Calculated properties

According to HSE06-D3(BJ)//r²SCAN+rVV10, the etch step (*Ge)2GeBr2 + Br(g) → (*Ge)GeBr3 + *Ge• (Br• breaking the Ge-Ge back bond; once the site has reacted with 1 Br2) on mono-Br-terminated Ge(100)-(2×1) (one Br bonded to each dimer atom) (periodic surface cell, 1.28 nm² in area) (remark: not checked against measurements; includes the strain of a crowded layer; one ligand starts as a bridge to another atom; without the halogen atom's spin-orbit coupling) has an adsorption energy of the reactant in the initial state, negative when bound of -0.45 eV.
At the rev-vdW-DF2 with HSE06 band edges level, a B_Mo center in 2H-MoTe₂ (space group P6₃/mmc, hexagonal) (Δμi = 0 for all elements, relative to the elemental phases) (remark: not checked against measurements) shows a formation energy ΔEf with the Fermi level at the center of the bandgap of 3.91 eV and a thermodynamically stable charge state at EF = E_VBM + Eg/2 of -1 e.
At the HSE06 level, a Pt_Ge center in cristobalite-like GeSe₂ (space group I-42d, tetragonal) (remark: a charge may not be stable; a further charge may be stable) shows a lower limit of the stable charge states of -4 e.
According to PBEsol, wz-AlN with Si and compensating vacancies on 6.25% and 2.08% of the cation lattice sites, respectively (biaxially strained (-1%) (0001) film, single Al₄₄Si₃N₄₈ SQS, coherent polarization reversal through the layered hexagonal phase) (remark: the same calculation in r2SCAN+rVV10 missed its lab check; real films switch at far lower fields) has an intrinsic switching field from the maximum slope of the energy path, forward of 37.8 MV/cm and a backward-switching intrinsic Ec, from the steepest gradient of the energy–polarization path of 37.9 MV/cm.
At the DD-r²SCAN level, a Pd_Zr center in baddeleyite (ZrO₂) (N↑ − N↓ equivalent to 1 μB at q = -1 and 0 μB at q = -2, higher-lying local minimum at q = -2) (remark: a lower electronic state was found; such values missed their lab check) shows a reorganization energy in charge state -1, from the optimized geometry of charge state -2 of 1.06 eV, a Huang–Rhys factor in charge state -1, starting from the geometry of charge state -2 of 23, an effective phonon energy ħΩ in charge state -1, along the -1/-2 configuration coordinate of 40 meV, a reorganization energy in charge state -2, from the optimized geometry of charge state -1 of 1.07 eV, a Huang–Rhys factor in charge state -2, starting from the geometry of charge state -1 of 25 and an effective phonon energy ħΩ in charge state -2, along the -1/-2 configuration coordinate of 37 meV.
At the HSE06 level, the B_Si–H complex near the Si(001)/SiO₂ interface (depth in Si = 7.8 Å, relative to interface 1) (remark: one site in one model; one charge is only metastable; the passivant doesn't stay bonded at the defect; this method missed its lab check) shows a -1/-2 CTL with respect to the VBM of Si of 1.46 eV.
At the optB88-vdW//rev-vdW-DF2 level, the reaction HI* → H* + I* on Ru(0001) precovered with 6.9 Cl per nm² (1.02 nm² cell) (remark: the same calculation in rev-vdW-DF2 missed its lab check on clean surfaces' barriers) shows an ETS − EIS, with the adsorbed reactant as initial state of 0.22 eV and an Ea of the reverse step, with the products adsorbed apart as the reference of 1.36 eV.
At the r2SCAN level, an O atom (bonded to 3 Ga; 2.89 Å from the defect) at interstitial H (charge -1; as H on metal; nearest metals Ga at 1.5 Å, Ga at 2.6 Å, Ga at 2.6 Å, Ga at 2.7 Å and Ga at 3.4 Å) in non-crystalline Ga₂O₃ (remark: not checked against measurements; a learned potential made the glass; usually not the lowest form at this charge; without the cell's charged background, about 0.2 eV higher per unit of positive charge; with the core hole its sign may differ) shows an initial-state O 1s core-level shift (CLS) from the mean O binding energy in the defect-free film of 0.03 eV and an O 1s binding energy shift in the initial-state approximation, relative to the same atom without the defect of -0.11 eV.
At the rev-vdW-DF2 level, the band of the antisymmetric Al-O stretch of O bonded to three Al and Mo (the higher in wavenumber of 2 such; one mode per cell) at the reacting site after the step MoF6 → MoF5* + F* on bare α-Al₂O₃(0001) slab (computational cell 1.4 nm² in area) (remark: the product may have lower forms) shows a mean length of the bonds involved in the stretch of 1.842 angstrom.
At the transition-state theory on r²SCAN+rVV10 level, the etch step SF6(g) → 2 F (each on 1 Si) + SF4 (on 1 Ge), where the SF4 is held only through its F, with no bond from its S to the surface (SF6 breaking its S-F bond) on bare Si₀.₅Ge₀.₅(100) in the p(2×2) buckled-dimer reconstruction (simulation box with 1.22 nm² in-plane area) (remark: not checked against measurements; one random arrangement of the alloy) shows a log10(r/s⁻¹) for barrier crossing per vacant site from the gas at 1 Torr and 25 °C of 0.2, a log10(r/s⁻¹) for barrier crossing per vacant site from the gas at 1 Torr and 250 °C of 1.4, a log10(r/s⁻¹) for barrier crossing per vacant site from the gas at 1 Torr and 600 °C of 2.4, a log10(k/s⁻¹) for barrier crossing from the adsorbed state at 25 °C of 6.5, a log10(k/s⁻¹) for barrier crossing from the adsorbed state at 250 °C of 9.3 and a log10(k/s⁻¹) for barrier crossing from the adsorbed state at 600 °C of 10.8.
According to PBEsol on r²SCAN geometries, substitutional palladium on an tantalum site in a-Ta₇₅Si₂₅ (mean across local environments, one per site) (remark: not checked against measurements; a learned potential made the glass) has an E_f of the substitutional defect relative to bulk Pd and bulk Ta of -0.51 eV.
According to r²SCAN+rVV10, one Pd atom on free-standing monolayer 1H-MoS2 with two S vacancies, one in each face and as close as they can be, at 4% biaxial tension (where it lands) has a q_Bader(Pd) of -0.20 e, a Pd magnetic moment (Hirshfeld) of 0.00 μB, a total magnetization of 0.0 μB and a nearest-neighbour Pd–Mo distance of 2.64 angstrom.
According to HSE06, As on N's site next to Sc on Ga's site in wurtzite GaN (space group P63mc) (charge +2, spin 1, about Cs symmetry, nucleus: Ga with 4 N at 1.92 to 1.97 Å, 5.01 Å from the atom with the most spin, mean of 2 alike) (remark: rough, as it's sensitive to the k-mesh; the isotropic part lacks core polarization) has a smallest-magnitude principal value of the ⁶⁹Ga hyperfine tensor of -5.87 MHz, a middle principal value of A(⁶⁹Ga) by magnitude of -13.0 MHz and a ⁶⁹Ga A-tensor eigenvalue of largest magnitude of -13.6 MHz.
According to r²SCAN ΔSCF, an In atom (with a share of the trapped electrons; neighbours O at 2.16, 2.18, 2.19, 2.25 and 2.53 Å; nearest metal In at 2.85 Å; 3.92 Å from the defect) at interstitial H (charge -1; as a hydroxyl; nearest metals In at 2.6 Å, In at 2.7 Å, In at 2.8 Å, In at 3.5 Å and In at 3.6 Å) in non-crystalline In₂O₃ (remark: not checked against measurements; a learned potential made the glass; the structure isn't a minimum in HSE06; it may ionize in a larger cell; metals trap two of the electrons, and in HSE06 such forms are almost never as stable as charge +1; includes a lasting rearrangement of the glass; without the cell's charged background, about 0.2 eV higher per unit of positive charge) has an In 3d core-level binding energy shift relative to the In average in the defect-free film of -0.07 eV.
At the r2SCAN level, PtAl₂ (space group Fm-3m, cubic) (cubic fluorite, shear plane (111), shear direction [11-2], all other σij = 0) (remark: past the first instability in r2SCAN) shows a bond length d of the most stretched Al–Al pair at a shear strain of 17.5% of 3.252 angstrom, a bond length d of the most stretched Al–Al pair at a shear strain of 21% of 3.352 angstrom, a bond length d of the most stretched Al–Al pair at a shear strain of 24.5% of 3.452 angstrom, a bond length d of the most stretched Al–Al pair at a shear strain of 28% of 3.563 angstrom, a bond length d of the most stretched Al–Al pair at a shear strain of 31.5% of 3.681 angstrom and a bond length d of the most stretched Al–Al pair at a shear strain of 33% of 3.744 angstrom.
According to r2SCAN, an O atom (bonded to 1 Ga and 2 Zn; 3.52 Å from the defect) at interstitial H (charge +1; as a hydroxyl; nearest metals Ga at 2.4 Å, Zn at 2.6 Å, Ga at 3.2 Å, Zn at 3.4 Å and Zn at 3.6 Å) in Ga-Zn-O in the amorphous phase (Ga:Zn at. ratio 1:1) (remark: such values missed their lab check; a learned potential made the glass; includes a lasting rearrangement of the glass) has an oxygen-17 quadrupolar coupling C_Q of 4.64 MHz and a quadrupolar asymmetry of 0.11.
According to PBEsol at r²SCAN's lattice, the Mg_Si–Si_C complex in 4H-SiC (space group P6₃mc, hexagonal) (4H polytype, charge +4, Cs symmetry, local vibrational mode: the highest of 2 found about its light atoms, mostly of atoms other than the defect's Si, in a phonon gap) (remark: its lab check passed, but had no case like this; further local modes may be missing) has a harmonic frequency ω of 657 cm⁻¹.
At the HSE06 on r²SCAN geometries level, a Ga atom (bonded to 4 O; to 5 O without the defect; 2.97 Å from the defect) at interstitial H (charge -1; as H on metal; nearest metals Zn at 1.7 Å, Zn at 1.7 Å, Ga at 2.6 Å, Ga at 3.0 Å and Zn at 3.6 Å) in amorphous indium gallium zinc oxide with an atomic ratio of In:Ga:Zn = 1:3:2 (remark: such values missed their lab check; a learned potential made the glass; usually not the lowest form at this charge) shows a C_Q (e²qQ/h) of ⁷¹Ga of -21.0 MHz.
According to r²SCAN+rVV10, Al/Ta co-doped orthorhombic Pbcn Hf₀.₅Zr₀.₅O₂ with 6.25% Al and 6.25% Ta on the cation sites (Hf₁₄Zr₁₄Al₂Ta₂O₆₄ SQS supercell, one configuration, matched to the polar phase's (001) plane at -2% biaxial strain, own lowest-energy orientation) (remark: not checked against measurements) has a computed Eg (counting any defect levels) of 4.57 eV.
According to HISS + transition-state theory with a kT/h prefactor, Si_2O≡Si dangling bond near the Si(001)/HfSiO₄ interface (0.7 Å into the Si from interface 1, the upper (001) face of Si against HfSiO4, total charge 0, reaction: Si-H + HCl → Si-Cl + H2) (remark: one path at one site in one model; not checked against measurements) has a base-10 logarithm of the zero-point-corrected forward rate in s⁻¹ at 125 °C of 2.9 and a base-10 logarithm of the zero-point-corrected forward rate in s⁻¹ at 400 °C of 7.2.
At the RPBE//rev-vdW-DF2 level, the TiSi₂(131) surface step SiBrN(CH₃)₂(ad) → SiN(CH₃)₂(ad) + Br(ad) (Strukturbericht C54, Si/Ti-terminated, cell edges a < b < c) (remark: a pose with a barely broken bond is lower; an earlier saddle may be higher; the top lies below the separated reactants or products) shows an ETS − EIS, with the adsorbed reactant as initial state of -0.08 eV.
At the level of a mean-field microkinetic model on r²SCAN+rVV10//rev-vdW-DF2 (worse than guessing on published processes), thermal ALD of Cu on Cu(111) from [Cu(iPr-amd)]2, then N2O (doses: 10 Pa for 2 s then 100 Pa for 10 s, with 5 s purges, iPr-amd: N,N'-diisopropylacetamidinate) (remark: this model missed its lab check; the precursor already loosens a ligand as it lands; the model has no sink for the precursor's carbon, so any that stays limits growth; saturation is unsure, as dense layers rebuild the surface; no growth of Cu, with solid C favoured; that may be false, as this functional puts deposition too far uphill; not yet steady) shows a net areal density of Cu atoms added per cycle at 200 °C of 0.099 atoms/nm².
According to r2SCAN, an H atom (neighbours In at 1.82 Å (which has 4 O), Zn at 2.16 Å (4 O); nearest O at 2.61 and 2.64 Å) at interstitial H (charge -1; as H on metal; nearest metals In at 1.8 Å, Zn at 2.2 Å, In at 2.8 Å, In at 3.2 Å and In at 3.2 Å) in amorphous indium gallium zinc oxide with an atomic ratio of In:Ga:Zn = 10:1:1 (remark: such values missed their lab check, which had only other elements; a learned potential made the glass; usually not the lowest form at this charge; includes a lasting rearrangement of the glass) has a nuclear quadrupole coupling constant C_Q of ²H of 0.048 MHz and a quadrupolar asymmetry of 0.15.
According to a mean-field microkinetic model on RPBE//rev-vdW-DF2 (worse than guessing on published processes), thermal ALD of NiSi on Ni/Si-terminated NiSi(010) (axes b < a < c) from Ni(iPr-amd)2, then SiH2I2 (doses: 10 Pa for 2 s then 100 Pa for 10 s, with 5 s purges, iPr-amd: N,N'-diisopropylacetamidinate) (remark: this model missed its lab check; may include a sideways shift of the top layer, which this method favours; growth from the precursor alone may be false; the precursor already loosens a ligand as it lands; the model has no sink for the precursor's carbon, so any that stays limits growth; some by-products' volatility is assumed; saturation is unsure, as dense layers rebuild the surface; no growth of NiSi; that may be false, as this functional puts deposition too far uphill) has a net areal density of Ni atoms added per cycle at 100 °C of 0.00 atoms/nm², a net areal density of Si atoms added per cycle at 100 °C of 0.00 atoms/nm², a net areal density of Ni atoms added per cycle at 200 °C of 0.00 atoms/nm², a net areal density of Si atoms added per cycle at 200 °C of 0.00 atoms/nm², a net areal density of Ni atoms added per cycle at 300 °C of 0.00 atoms/nm² and a net areal density of Si atoms added per cycle at 300 °C of 0.011 atoms/nm².
At the rev-vdW-DF2 on r²SCAN+rVV10 geometries level, isolated Nb atom on free-standing monolayer octahedral (1T) PtSe₂ with one Pt site vacant (remark: the same calculation in r2SCAN+rVV10 missed its lab check; may not be converged) shows an ETS (through-sheet penetration, free atom = 0) of -4.49 eV.
According to rev-vdW-DF2, the band of the symmetric La-O stretch of OH bonded to Hf and two La (mixed with the skeletal bend at Hf bonded to three Cl and three O; one mode per cell) at the reacting site before the step O-HfCl3* + H2O → O-HfCl2(OH)* + HCl (earlier: HfCl4 binds at O-H and loses Cl as HCl) on hydroxylated h-La₂O₃(0001) (10.0 OH nm⁻²) (computational cell 1.2 nm² in area) (remark: one of several forms of this termination) has a mean length of the bonds involved in the stretch of 2.525 angstrom.
According to r2SCAN, the F_O–La_Zr complex in ordered Hf₀.₅Zr₀.₅O₂ (space group Pc, monoclinic) (polar orthorhombic, layer-by-layer Hf/Zr ordering on (001), defect charge 0, O site (nearest neighbors: 2 Zr at 2.04–2.16 Å, 1 Hf at 2.13 Å)) (remark: such values missed their lab check) has an initial-state chemical shift of the oxygen 1s binding energy for one atom 2.4 Å from the centre of the defect, referenced to the perfect lattice of -0.21 eV, an initial-state O 1s ΔBE referenced to the defect-free host (1 atom, distance to defect center 2.6 Å, algebraic minimum over 2 nonequivalent sites at that distance) of -0.13 eV, an O 1s BE shift vs. defect-free bulk in the initial-state approximation (single atom 2.6 Å from the defect centre, higher-valued of 2 environments at this distance) of 0.17 eV, an initial-state chemical shift of the oxygen 1s binding energy for one atom 2.7 Å from the centre of the defect, referenced to the perfect lattice of -0.24 eV, an initial-state O 1s ΔBE referenced to the defect-free host (1 atom, distance to defect center 3.0 Å, algebraic minimum over 2 nonequivalent sites at that distance) of -0.21 eV and an initial-state ΔEB(O 1s) w.r.t. perfect crystal (avg. of 2 atoms at r = 3.0 Å from defect center, higher-valued of 2 site types at this r) of 0.06 eV.
At the DD-PBE0 on r²SCAN+rVV10 geometries level, a rutile-based superlattice of TiO₂ and HfO₂ layered parallel to the (101) plane (repeated bilayer of 1 and 3 cation planes, free of stress, monoclinic space group Pc) (remark: not checked against measurements) shows a computed Eg of 4.44 eV.
At the rev-vdW-DF2 with HSE06 band edges level, a Si_In center in ordered In₀.₂₅Al₀.₇₅P (space group P-43m, cubic) (ordered alloy, elemental reference states for all atomic chemical potentials) (remark: not checked against measurements) shows a formation energy ΔEf with the Fermi level at the center of the bandgap of 0.05 eV and a thermodynamically stable charge state at EF = E_VBM + Eg/2 of 1 e.
At the HSE06 level, an Agᵢ center in monoclinic HfO₂ (space group P2₁/c, monoclinic) (charge 0, spin 1/2, about C1 symmetry, nucleus: Hf with 7 O at 2.06 to 2.27 Å and 1 Ag at 2.75 Å, 2.75 Å from the atom with the most spin) (remark: hardly checked against measurements for such a metal; this charge is never the stable one; the orbital term is left out, and may be large; the isotropic part lacks core polarization) shows a principal component of A(¹⁷⁷Hf) with the smallest absolute value of -0.04 MHz, a ¹⁷⁷Hf A-tensor eigenvalue of intermediate magnitude of 2.21 MHz and a hafnium-177 hyperfine interaction tensor eigenvalue farthest from zero of 14.8 MHz.
According to r²SCAN-D4/SMD//B3LYP-D4, aqueous hydrolysis of the silicon–nitrogen bond by H2O in silicon nitride modeled as the Si(OH)₃-NHSi(NH₂)₃ cluster (microsolvated by 3 additional waters, in pure water, associative channel) (remark: this method missed its lab check) has a ΔGPC relative to isolated reactants (T = 25 °C) of -34.1 kJ/mol.
At the r²SCAN with HSE06 band edges level, Gd on Al's site in GaAl3P4 (space group P-43m) (an ordered alloy) shows an only stable charge state of 0.00 e.